Fe4BaO7 (10-11) surface (space group P63/m), top layer a half-occupied layer of O, then Ba (out of BaO2), 2 O (out of BaO2), Fe, Fe, O, a half-occupied layer of O and Fe | r²SCAN+U | surface energy γ 1.2 J/m^2
BaNH11B2 (100) surface (space group Pnma), top layer 2 H (out of H2B), then B (out of H2B) and H | r2SCAN | surface energy γ 0.2 J/m^2
Co2B (210) surface (space group Pnma), top layer B, then Co | r2SCAN | surface energy γ 2.3 J/m^2
YCoC6N6 (10-10) surface (space group P63/mmc), top layer 2 N, then Y | r2SCAN | surface energy γ 0.7 J/m^2
AgIrF6 (space group R-3), (10-14) surface, ending in F over F | r2SCAN | surface energy γ 0.2 J/m^2
Cu2SiTe3 (010) surface (space group Cc), top layer CuSiTe2, then Cu2Te2 | r²SCAN+rVV10 | surface energy γ 0.5 J/m^2
cubic Y2O3 (space group Ia-3), (201) surface, ending in O over Y, YO2, 2 O and O | r2SCAN | surface energy γ 1.9 J/m^2 [measured: Y2O3 (cubic, Ia-3): mean surface energy = 1.66 J/m² (surface enthalpy)]
ZnCa2AsN (10-1) surface (space group P21/m), top layer As, then CaZn | r2SCAN | surface energy γ 0.9 J/m^2
TbAuIn (space group P-62m), (10-10) surface, ending in half a plane of TbAuIn over In | r2SCAN | surface energy γ 1.3 J/m^2
Al2BiSb (space group I-42d), (101) surface, ending in half a plane of Al over Bi | r²SCAN+rVV10 | surface energy γ 1.0 J/m^2
TaAgF6 (001) surface (space group P42/mcm), top layer a half-occupied layer of Ag, then 2 F | r2SCAN | surface energy γ 0.2 J/m^2
Pb3Eu5 (211) surface (space group I4/mcm), top layer Eu, then Eu and Eu | r2SCAN | surface energy γ 0.6 J/m^2
Zn3Sb2 (100) surface (space group C2/m), top layer Zn, then Sb | r²SCAN+rVV10 | surface energy γ 0.7 J/m^2
TiHfO4 (010) surface (space group P2/c), top layer 2 O, then Ti | r2SCAN | surface energy γ 2.0 J/m^2
MgCuBiS3 (10-1) surface (space group P21/m), top layer Bi, then S | r2SCAN | surface energy γ 0.6 J/m^2
CuI2O6 (001) surface (space group P21/m), top layer 2 O, then I | r²SCAN+rVV10 | surface energy γ 0.3 J/m^2